{"compound": "BaMgZnGa2", "space_group": "C2", "method": "PBEsol", "D(E) averaged from about 0.4 eV below to about 0.4 eV above E_F [states/eV per atom]": 0.464, "E − E(I-4m2 ordering) [meV atom⁻¹]": -7.284}
{"compound": "La2Co2PbGe3Si2", "space_group": "Iba2", "method": "PBEsol", "D(E) averaged from about 0.4 eV below to about 0.4 eV above E_F [states/eV per atom]": 0.383, "E − E(C2 ordering) [meV atom⁻¹]": -2.418}
{"compound": "CrV2MoN4", "space_group": "P3m1", "system": "ordering with P3m1 symmetry, 9% of pairs unlike", "method": "PBEsol", "D(E) averaged from about 0.4 eV below to about 0.4 eV above E_F [states/eV per atom]": 0.462}
{"compound": "Y2FeCoGe4", "space_group": "C2", "system": "atomic ordering with Amm2 symmetry", "method": "N12", "D(E) averaged from about 0.4 eV below to about 0.4 eV above E_F [states/eV per atom]": 0.762}
{"compound": "HfNb3O8", "space_group": "R-3m", "system": "biaxially strained by +2% in the (0001) plane", "method": "r²SCAN", "D(E) averaged from about 0.4 eV below to about 0.4 eV above E_F [states/eV per atom]": 0.619}
{"compound": "La2Ag3Al", "space_group": "Fmmm", "system": "[001]–[010] shear strain: +2.25%", "method": "PBEsol", "D(E) averaged from about 0.4 eV below to about 0.4 eV above E_F [states/eV per atom]": 0.737, "E_strain [meV atom⁻¹]": 1.220, "shear component of the stress tensor [GPa]": 0.757}
{"compound": "SnPt3Te8", "space_group": "P2/m", "system": "-4.5% biaxial strain in the (010) plane", "method": "TASK", "D(E) averaged from about 0.4 eV below to about 0.4 eV above E_F [states/eV per atom]": 0.297}
{"compound": "Ru2NiCuAl2", "space_group": "P4mm", "method": "rev-vdW-DF2", "D(E) averaged from about 0.4 eV below to about 0.4 eV above E_F [states/eV per atom]": 0.858}
{"compound": "Cu2MoSe4", "space_group": "Aem2", "method": "r²SCAN+rVV10", "D(E) averaged from about 0.4 eV below to about 0.4 eV above E_F [states/eV per atom]": 0.490, "E − E(I-42m ordering) [meV atom⁻¹]": 228.5}
{"compound": "Li2MgY3S6", "space_group": "C2/m", "method": "HSE06", "D(E) averaged from about 0.4 eV below to about 0.4 eV above E_F [states/eV per atom]": 0.203, "isotropic shear modulus μ (Hill approximation) [GPa]": 40.04, "Young's modulus (Voigt–Reuss–Hill average) [GPa]": 99.39, "polycrystalline Poisson's ratio ν (Hill average)": 0.241, "speed of sound (longitudinal, polycrystalline) [km/s]": 5.796, "polycrystalline transverse sound velocity [km/s]": 3.385}
{"compound": "Ta3VS6Se2", "space_group": "P3m1", "method": "LDA", "D(E) averaged from about 0.4 eV below to about 0.4 eV above E_F [states/eV per atom]": 0.635, "spin polarization P close to the Fermi level [%]": -3.52, "maximum local spin moment [Bohr magnetons]": 0.703}
{"compound": "CaCoRuGe2", "space_group": "F222", "system": "atomic ordering with F222 symmetry", "method": "PBEsol", "D(E) averaged from about 0.4 eV below to about 0.4 eV above E_F [states/eV per atom]": 0.557, "E − E(I-4m2 ordering) [meV atom⁻¹]": -5.646}
{"compound": "Mn5SeTe4", "space_group": "I-4m2", "system": "no spin", "method": "r²SCAN", "remark": "doubtful: it relaxed to a cell whose proportions differ from the given one's by over 8%", "D(E) averaged from about 0.4 eV below to about 0.4 eV above E_F [states/eV per atom]": 1.460, "energy difference ΔE with respect to the ferromagnetically initialised state [meV per Mn atom]": 2546}
{"compound": "Co6NiGe4", "space_group": "P3m1", "method": "PBEsol", "D(E) averaged from about 0.4 eV below to about 0.4 eV above E_F [states/eV per atom]": 1.056, "spin polarization P close to the Fermi level [%]": -30.07, "isotropic shear modulus μ (Hill approximation) [GPa]": 67.61, "Young's modulus (Voigt–Reuss–Hill average) [GPa]": 181.7, "elastic stiffness coefficient c11 [GPa]": 319.7, "elastic stiffness coefficient c12 [GPa]": 199.5}
{"compound": "SnSi2", "space_group": "Pmna", "method": "HSE06", "D(E) averaged from about 0.4 eV below to about 0.4 eV above E_F [states/eV per atom]": 0.074}
{"compound": "RhMnNi2Se8", "space_group": "C2/m", "system": "at a pressure of 2 GPa", "method": "HSE06", "remark": "not the ground state", "D(E) averaged from about 0.4 eV below to about 0.4 eV above E_F [states/eV per atom]": 0.251, "spin polarization P close to the Fermi level [%]": 37.13, "maximum local spin moment [Bohr magnetons]": 3.642}